When Ba14Ir3Au6 [P3m1] is calculated with r²SCAN, the shortest Ba–Ir distance is 2.84 Å and the shortest Ba–Au distance is 3.20 Å.
We ran r2SCAN+U on tetragonal LiScVF6 [P42nm] and found that its shortest Sc–F distance is 2.02 Å, its shortest Li–F distance is 2.03 Å and its shortest V–F distance is 2.07 Å.
We ran r2SCAN+rVV10 on monoclinic NbOI2Br [C2] and found that its shortest Nb–O distance is 1.81 Å, its shortest Nb–I distance is 2.66 Å and its shortest Nb–Br distance is 2.69 Å.
When orthorhombic Bi2MnRhO8 [Cmmm] is calculated with r²SCAN, the shortest Mn–O distance is 1.93 Å, the shortest Rh–O distance is 1.98 Å and the shortest Bi–O distance is 2.13 Å.
We ran r²SCAN on tetragonal IrPdZnSn [I-4m2] and found that its shortest Ir–Sn distance is 2.75 Å, its shortest Ir–Zn distance is 2.75 Å and its shortest Pd–Zn distance is 2.75 Å.
We ran r2SCAN+U on LuFe2O4 [C2/m] and found that its shortest Fe–O distance is 1.97 Å and its shortest Lu–O distance is 2.24 Å.
We ran r²SCAN on Zr2NbAl2 [P4/mbm] and found that its NN Al–Al separation is 2.56 Å, its shortest Zr–Al distance is 2.76 Å and its shortest Nb–Al distance is 2.87 Å.
We ran r2SCAN+rVV10 on orthorhombic Bi2CuSnSe5 [Cmc21] and found that its shortest Cu–Se distance is 2.38 Å, its shortest Bi–Se distance is 2.76 Å and its shortest Sn–Se distance is 2.77 Å.
We ran r²SCAN on cubic Ga2SiF6 [Fm-3m] and found that its shortest Si–F distance is 1.70 Å and its shortest Ga–F distance is 2.87 Å.
We ran r2SCAN+U+rVV10 on monoclinic CsMnInI4 [P21/m] and found that its shortest Mn–I distance is 2.68 Å, its shortest In–I distance is 3.39 Å and its shortest Cs–I distance is 3.75 Å.
We ran r²SCAN on tetragonal Ca2YAl [P4mm] and found that its shortest Y–Al distance is 3.10 Å, its shortest Ca–Al distance is 3.23 Å and its NN Ca–Ca separation is 3.65 Å.
When monoclinic C12H8O2 [P21/c] is calculated with r2SCAN+rVV10, the shortest C–H distance is 1.08 Å, the shortest C–O distance is 1.24 Å and the NN C–C separation is 1.35 Å.